Calculated properties

CH3C(CH3)N on the Al/Cu-terminated η2-CuAl(001) surface, with a the longest and b the shortest cell axis
functional: rev-vdW-DF2
remark: this method missed its lab check
formation energy E_f with respect to gaseous CH4, NH3 and H2: 1.56 eV

interstitial H near the interface of Si3N4 on GaN(1-100), 3.4 Å into the amorphous Si3N4 from interface 2, bonded to 1 N at charge +1, bonded to 1 Si at charge -1, Fermi level at the VBM of GaN, against H2 molecules
functional: r2SCAN
remark: one site in one model; the H stays a proton, with its electrons on the stack's own atoms; not checked against measurements
formation energy for a defect charge of 0: 2.31 eV

atomic O coadsorbed with 5.4 preadsorbed I atoms per nm² on Mo(321), lateral cell area: 1.11 nm²
functional: optB88-vdW//rev-vdW-DF2
remark: the same calculation in rev-vdW-DF2 missed its lab check on clean surfaces
formation energy with H2O(g) and H2(g) as reference states: -1.34 eV
ΔE_ads relative to the clean surface (positive = weaker adsorption): 0.55 eV

O_i near the a-HfO2/a-InGa3Zn2O8 interface, 0.2 Å into the amorphous InGa3Zn2O8 from interface 1, bonded to 1 Hf + 1 O + 1 Zn at charge 0, bonded to 1 Hf + 1 In + 1 Zn at charge -2, Fermi level at the VBM of amorphous InGa3Zn2O8, against O2 molecules
functional: r2SCAN
remark: one site in one model; not checked against measurements
formation energy for a defect charge of -1: 1.96 eV

CH3N(CH2)CH2CH2N adsorbed on the (10-11) facet of Ni2Al3 with Al as the terminating layer
functional: rev-vdW-DF2
remark: this method missed its lab check
formation energy E_f with respect to gaseous CH4, NH3 and H2: 1.60 eV

Co(CO) on Al/Co-terminated CoAl(110) in the presence of preadsorbed AlCl (5.5 × 10¹⁴ cm⁻²), lateral cell area: 0.91 nm²
functional: RPBE//rev-vdW-DF2
remark: the same calculation in rev-vdW-DF2 missed its lab check on clean surfaces
formation energy taking Co(s), CH4(g), H2O(g) and H2(g) as the reference states: 1.56 eV
ΔE_ads relative to the clean surface (positive = weaker adsorption): -0.55 eV

N(CH3)2_ad on the RhAl(110) facet terminated by both Al and Rh and already bearing Cl adatoms at an areal density of 4.0 nm⁻², lateral cell area: 1.01 nm²
functional: r2SCAN+rVV10//rev-vdW-DF2
remark: the same calculation in rev-vdW-DF2 missed its lab check on clean surfaces; the layer rearranges into a higher form than its reference, and a lower one may exist
formation energy E_f with respect to gaseous CH4, NH3 and H2: 1.80 eV
ΔE_ads relative to the clean surface (positive = weaker adsorption): 0.31 eV

Al(CH3)2 adsorbed on Al-terminated θ-CuAl2(001) precovered with 3.8 (Cp) per nm², lateral cell area: 1.83 nm²
functional: optB88-vdW//rev-vdW-DF2
remark: the same calculation in rev-vdW-DF2 missed its lab check on clean surfaces; the surface itself rearranges; an adsorbed state may be short-lived; the search may have missed a lower arrangement of the layer
E_form (ref. Al(s), CH4(g), H2(g)): 1.24 eV

CH3C/Ir(100)
functional: optB88-vdW//rev-vdW-DF2
remark: the same calculation in rev-vdW-DF2 missed its lab check
formation energy with CH4(g) and H2(g) as reference states: 0.69 eV

Al on Hf's site near the interface of amorphous HfO2 on amorphous InGaZn4O7, 1.0 Å into the amorphous HfO2 from interface 1, at a site bonded to 5 O, Fermi level at the VBM of amorphous InGaZn4O7, against fcc Al and hcp Hf
functional: HISS
remark: one site in one model; a hybrid's energy for a metal is a doubtful reference; not checked against measurements
formation energy for a defect charge of 0: 3.75 eV
formation energy for a defect charge of -1: 5.27 eV

cyclo[C(CH3)(CHC(CH3)(O))OSi] adsorbed on Rh(100)
functional: optB88-vdW//rev-vdW-DF2
remark: the same calculation in rev-vdW-DF2 missed its lab check
formation energy referenced to gas-phase CH4, H2O, SiH4 and H2: 1.18 eV

self-trapped holes (a peroxide at charge +2) in amorphous In-Zn oxide (In:Zn = 5:1), averaged over sites at the VBM, EF = EC, relative to the pristine film
functional: HSE06
remark: a learned potential made the glass; not checked against measurements, and a related check on crystals missed
energy of formation for charge state +2: 1.84 eV

near-interface Si vacancy, HfO2/SiO2 on (001) Si, SiO2 on the upper Si(001) face, interface 1, 3.0 Å into the Si, site with 4 Si bonds, EF = E_VBM(Si), μ from Si
functional: HSE06
remark: one site in one model; a nearby site is lower; a lower state of another sort isn't counted; not converged with the cell's size; not checked against measurements
formation energy for a defect charge of +1: 4.11 eV

interstitial chlorine in amorphous indium gallium oxide (In:Ga = 3:1), site average, EF at the conduction-band edge, referenced to ½Cl2
functional: HSE06
remark: a learned potential made the glass; not checked against measurements
energy of formation for charge state -1: 0.07 eV

CHCCHCHC adsorbed on Pt(111)
functional: r2SCAN+rVV10//rev-vdW-DF2
remark: the same calculation in rev-vdW-DF2 missed its lab check
formation energy with CH4(g) and H2(g) as reference states: 5.79 eV

an Al vacancy near the interface of pseudomorphic Al0.5Ga0.5N on GaN(0001), 1.6 Å into the Al0.5Ga0.5N from interface 1, the Ga face, (0001), of GaN against Al0.5Ga0.5N, at a site bonded to 4 N, Fermi level at the VBM of GaN, against fcc Al
functional: HISS
remark: one site in one model; a broken-symmetry spin state; a hybrid's energy for a metal is a doubtful reference; not checked against measurements
formation energy for a defect charge of +1: 8.57 eV